DFT results

According to r2SCAN+D3(BJ)-ATM, an In atom occupying a Zn lattice site in Rb4CdZnSn2 (C2/m) (1/4 substitution) (remark: doubtful: it includes the strain energy of another functional's geometry) has a substitution energy of -0.06 eV. According to DFT-PBEsol, a (100)-oriented surface of AuAsTe (C2/m) (5.7 Å thick) has a surface energy of 0.41 J/m². According to hybrid DFT (HSE06), Sr3Al3SiGeNbO14 (P3) (remark: doubtful: it includes the strain energy of another functional's geometry) has an energy of mixing from Sr3Al3Ge2NbO14 and Sr3Al3Si2NbO14 in the P321 structure of -0.008 meV/atom. At the sX-LDA level, Hf3Zr2S5Se5 (Cm) (remark: doubtful) shows an electron effective mass of 0.52 electron masses.